DFT results

| formula | system | theory | remark | initial-state O 1s binding-energy shift (relative to its element's mean in the defect-free film) [eV] | initial-state O 1s binding-energy shift (relative to the same atom without the defect) [eV] |
|---|---|---|---|---|---|
| amorphous InGaZnO4 (cooled at 270 K/ps) | O atom (neighbours Zn at 1.93 Å (which has 3 O), Zn at 2.02 Å (4 O), In at 2.10 Å (5 O), In at 2.25 Å (6 O); 2.25 Å from the defect) at an O vacancy (charge +2; the missing O was bonded to 1 In and 3 Zn; nearest metals Zn at 1.9 Å, Zn at 2.1 Å, In at 2.6 Å, Zn at 2.9 Å and Ga at 3.3 Å) | r²SCAN | not checked against measurements; a learned potential made the glass; includes a lasting rearrangement of the glass; without the cell's charged background, about 0.2 eV higher per unit of positive charge; with the core hole its sign may differ | 0.56 | 0.67 |